formula & symmetry & case & theory & remark & result \\
\hline
hexagonal AgAu$_2$Sn & No. 187 & under biaxial strain of -0.8% in the (0001) plane & DFT-r2SCAN & - & unit-cell edge length a 4.225 Å; unit cell dimension c 5.607 Å; calculated density 11.89 g cm⁻³; mean nearest-neighbor separation 2.788 Å; shortest bond length from Sn to its first coordination sphere 2.824 Å; maximum first-shell bond length around tin 2.824 Å \\
MgLaLuO4 & I4mm & - & MACE-MPA-0 (machine-learned potential) & - & V/N 12.7 Å^3/atom \\
trigonal AgB$_2$C$_2$Na & No. 164 & at the lattice parameters of CuAgB$_2$C$_2$ & rev-vdW-DF2 & - & N(E) within ~0.2 eV of E$_F$ 0.234 states/eV per atom \\
hexagonal IIn$_2$P & No. 187 & - & rev-vdW-DF2 & doubtful & electron effective mass 1.65 mₑ \\
CdZnSSe & Pmm2 & +1% biaxial strain in the (010) plane & DFT-PBE & - & V/N 25.0 Å^3/atom \\
tetragonal CuO$_2$Sc & No. 123 & - & DFT (LDA) & - & formation energy per atom -2.14 eV per atom \\
trigonal HfMoN$_2$ & No. 164 & - & WC & doubtful & N(E) within ~0.2 eV of E$_F$ 0.255 states/eV per atom \\
α-SnS & Pnma & +2.4% biaxial strain in the (100) plane & rVV10 & - & ΔE vs. the undeformed cell 6.634 meV per atom; direction-averaged in-plane stress σ$_{ip}$ (positive for tension) 1.611 GPa \\